{"formula": "MoP (molybdenum phosphide)", "sg": "P-6m2", "case": "(11-20) surface, 9.7 Å thin film", "xc": "PBEsol", "E_vac − EF [eV]": 4.63}